| Crystal | Symmetry | Case | Method | Remark | Result |
|---|---|---|---|---|---|
| Ti3MoSi4 | Cmc21 | - | PBEsol | - | atomic volume 14.3 Å³ per atom |
| trigonal dihafnium nitride (Hf2N) | P-3m1 | - | OFR2 | - | N(E) within ~0.2 eV of EF 0.748 states/eV per atom; avg. Fermi velocity vF 3.195 10⁵ m/s |
| triclinic ReWCr10 | P-1 | - | PBEsol | - | atomic volume 11.9 Å³ per atom |
| triclinic ordered PdSe0.5Te1.25S0.25 | P1 | - | HISS | - | theoretical bandgap 0.00 eV |
| Mg2CdZnO4 | P4/mmm | neutral O vacancy (next to 1 Cd, 3 Mg and 2 Zn), 32-atom cell, from the pure elements | PBEsol+D3(BJ) | doubtful: it includes the strain energy of another functional's geometry | formation energy 4.51 eV |
| trigonal Y3PtZn2 | P-3m1 | - | PBEsol | without LO-TO splitting | highest optical phonon frequency at Γ 180 cm-1 |
| MgHfPt14 | P4/mmm | neutral Pt vacancy (site 5 of 5), 32-atom cell | HSE06 | - | N(E) within ~0.4 eV of EF 0.728 states/eV per atom |
| tetragonal V2MoRu3 | P4/mmm | (110) slab, film thickness 8.2 Å | PBEsol | - | average nearest-neighbour interatomic distance 2.474 Å; slab thickness between the outermost nuclei 6.454 Å; separation of the closest pair of atoms 2.342 Å |
| orthorhombic ordered HgS0.5Se0.25Te0.25 | Pmm2 | S(i)⁰ defect, 32-atom host supercell | HSE06 | - | theoretical maximum gap around the Fermi energy 0.648 eV; theoretical HOMO-LUMO gap 0.648 eV |
| Ta2MoAlN2 | P21/m | Zr substituting for Ta (site 1 of 2), 1 in 8 | PBEsol | - | N(E) within ~0.4 eV of EF 0.352 states/eV per atom |
| triclinic In3Te2S2 | P-1 | - | PBEsol | - | atomic volume 25.9 Å³ per atom |
| orthorhombic AgCu9 | Pmmm | - | EAM (force field) | - | lowest q = 0 optical phonon frequency ν_opt (minus sign if imaginary) 44.83 cm-1 |
| TiMoC | R3m | - | r²SCAN+SOC | - | N(E) within ~0.4 eV of EF 0.689 states/eV per atom |
| orthorhombic ordered In0.6Al0.4P0.4As0.6 | Imm2 | V(As)⁰ defect (next to 2 Al and 2 In), 30-atom host supercell, chemical potentials taken from the elemental phases | PBEsol | - | formation energy 2.93 eV |
| tetragonal Cs4TeHI | I4mm | - | r2SCAN | - | atomic volume 48.0 Å³ per atom |
| SrMgIn3 | F222 | - | MS0 | - | atomic volume 27.8 Å³ per atom |
| tetragonal PrBi2O4I | P4/mmm | V(I)⁰ defect, 32-atom host supercell | PBEsol | - | average outward displacement of the defect's nearest neighbors -0.002 Å; largest displacement of a host atom 0.028 Å |
| Co2PtNi6 | C2/m | - | EAM (force field) | - | atomic volume 11.2 Å³ per atom |
| Zn7S3Se4 | R3m | Bi substituting for Se (site 2 of 4), 1 in 12 | MVS | - | maximum local spin moment 0.361 Bohr magnetons |
| tetragonal Mg2Ir5ZnB2 | P4/mbm | Cu(Ir) defect (14-fold site), site fraction 1/20 | PBEsol | doubtful | substitutional energy 0.44 eV |
| Ba2Ir3O9 | I23 | N substituting for O (site 1 of 2), 1 in 18 | HSE06 | - | substitutional energy 3.03 eV |
| monoclinic Ag8Cu | C2/m | - | WC | - | formation energy 0.04 eV/atom |
| PtPd3Ga4 | R3 | Al substituting for Ga (next to 6 Ga, 6 Pd and 1 Pt), 1 in 16 | SevenNet-0 (machine-learned potential) | - | substitutional energy -0.60 eV |
| CaPtPdGa2 | P4/nmm | neutral Ga-on-Pd antisite, 30-atom cell | r²SCAN+D3(BJ) | - | N(E) within ~0.4 eV of EF 0.448 states/eV per atom |